Calculated properties

Task: estimate the r2SCAN with HSE06 band edges result for a v_P center in ZnAlPSe in No. 160 (remark: further charges may be stable).
Answer: zero phonon line (hole capture at charge 0) 1.48 eV, relaxation energy (hole capture at charge 0) 0.52 eV, mean phonon energy (hole capture at charge 0) 25 meV, lower bound on the Huang Rhys factor (hole capture at charge 0) 20.7, classical barrier to nonradiative capture (hole capture at charge 0) 0.44 eV and emission peak if radiative (hole capture at charge 0) 0.96 eV

Task: estimate the r2SCAN with HSE06 band edges result for Ni on Cu's site in Cu2CdGeTe2S2 in C2.
Answer: zero phonon line (hole capture at charge 0) 0.55 eV, relaxation energy (hole capture at charge 0) 0.12 eV, mean phonon energy (hole capture at charge 0) 19 meV, lower bound on the Huang Rhys factor (hole capture at charge 0) 6.2, classical barrier to nonradiative capture (hole capture at charge 0) 0.41 eV and emission peak if radiative (hole capture at charge 0) 0.43 eV

Q: What does HSE06 give for a Zr_Sc center in ScSb3Te6 in No. 166 (remark: further charges may be stable)?
A: The zero phonon line (hole capture at charge 0) is 0.83 eV, the relaxation energy (hole capture at charge 0) is 0.10 eV, the emission peak if radiative (hole capture at charge 0) is 0.72 eV and the emission width at 300 K (hole capture at charge 0) is 0.17 eV.

Q: What does r2SCAN with HSE06 band edges give for a v_O center in weberite-type La3TaO7 in No. 63 (Wyck. 16h, x/a = 0.12, y/b = 0.32, z/c = 0.53) (remark: further charges may be stable; By its imaginary polar vibration the perfect crystal would distort at 0 K, and these numbers are for the undistorted form)?
A: The zero phonon line (hole capture at charge +1) is 4.13 eV, the relaxation energy (hole capture at charge +1) is 1.20 eV, the mean phonon energy (hole capture at charge +1) is 46 meV, the lower bound on the Huang Rhys factor (hole capture at charge +1) is 25.9, the classical barrier to nonradiative capture (hole capture at charge +1) is 1.79 eV and the emission peak if radiative (hole capture at charge +1) is 2.93 eV.

Task: estimate the HSE06 result for Er on Ta's site in B-Ta2O5 in C2/c (remark: further charges may be stable).
Answer: zero phonon line (electron capture at charge -1) 3.57 eV, relaxation energy (electron capture at charge -1) 1.64 eV, mean phonon energy (electron capture at charge -1) 51 meV, lower bound on the Huang Rhys factor (electron capture at charge -1) 32.3, classical barrier to nonradiative capture (electron capture at charge -1) 0.57 eV and emission peak if radiative (electron capture at charge -1) 1.93 eV

Task: estimate the r2SCAN+rVV10 with HSE06 band edges result for a Cs_Hg center in CsLiHgS2 in No. 67.
Answer: zero phonon line (electron capture at charge 0) 1.49 eV, relaxation energy (electron capture at charge 0) 0.77 eV, mean phonon energy (electron capture at charge 0) 23 meV, classical barrier to nonradiative capture (electron capture at charge 0) 0.17 eV, emission peak if radiative (electron capture at charge 0) 0.73 eV and emission width at 300 K (electron capture at charge 0) 0.48 eV

Q: What does HSE06 give for K on C's site in 4H-SiC in P63mc (site 2b at 1/3 2/3 0.44) (remark: further charges may be stable)?
A: The zero phonon line (electron capture at charge +2) is 1.59 eV, the relaxation energy (electron capture at charge +2) is 0.21 eV, the mean phonon energy (electron capture at charge +2) is 85 meV, the lower bound on the Huang Rhys factor (electron capture at charge +2) is 2.5, the classical barrier to nonradiative capture (electron capture at charge +2) is 2.27 eV and the emission peak if radiative (electron capture at charge +2) is 1.38 eV.

Task: estimate the r2SCAN with HSE06 band edges result for an O_i center in K4B10O15(OH)4 in No. 15.
Answer: zero phonon line (electron capture at charge -1) 3.56 eV, relaxation energy (electron capture at charge -1) 1.34 eV, mean phonon energy (electron capture at charge -1) 109 meV, lower bound on the Huang Rhys factor (electron capture at charge -1) 12.3, classical barrier to nonradiative capture (electron capture at charge -1) 0.93 eV and emission peak if radiative (electron capture at charge -1) 2.23 eV

Q: What does r2SCAN+rVV10 with HSE06 band edges give for a Tm_Cd center in rubidium cadmium trichloride in No. 62 (remark: further charges may be stable)?
A: The zero phonon line (hole capture at charge 0) is 3.99 eV, the relaxation energy (hole capture at charge 0) is 1.31 eV, the mean phonon energy (hole capture at charge 0) is 21 meV, the lower bound on the Huang Rhys factor (hole capture at charge 0) is 61.1, the classical barrier to nonradiative capture (hole capture at charge 0) is 1.38 eV and the emission peak if radiative (hole capture at charge 0) is 2.68 eV.

Task: estimate the r2SCAN with HSE06 band edges result for a C_As center in Ta4Co5As5 in No. 82 (Wyckoff position 8g (0.09, 0.21, 0.75)).
Answer: zero phonon line (hole capture at charge -1) 1.09 eV, relaxation energy (hole capture at charge -1) 0.28 eV, mean phonon energy (hole capture at charge -1) 26 meV, lower bound on the Huang Rhys factor (hole capture at charge -1) 10.8, classical barrier to nonradiative capture (hole capture at charge -1) 0.59 eV and emission peak if radiative (hole capture at charge -1) 0.81 eV

Q: What does DD-RSH-CAM give for a Mg_Al center in theta-aluminium oxide (Wyck. 4i, x/a = 0.34, y/b = 0, z/c = 0.18) (remark: further charges may be stable)?
A: The zero phonon line (electron capture at charge 0) is 6.37 eV, the relaxation energy (electron capture at charge 0) is 1.69 eV, the mean phonon energy (electron capture at charge 0) is 74 meV, the lower bound on the Huang Rhys factor (electron capture at charge 0) is 22.7, the classical barrier to nonradiative capture (electron capture at charge 0) is 3.25 eV and the emission peak if radiative (electron capture at charge 0) is 4.69 eV.

Q: What does r2SCAN+rVV10 with HSE06 band edges give for a v_Se center in CdInPSe in No. 160?
A: The zero phonon line (hole capture at charge +1) is 0.97 eV, the relaxation energy (hole capture at charge +1) is 0.75 eV, the mean phonon energy (hole capture at charge +1) is 12 meV, the lower bound on the Huang Rhys factor (hole capture at charge +1) is 62.4 and the classical barrier to nonradiative capture (hole capture at charge +1) is 0.02 eV.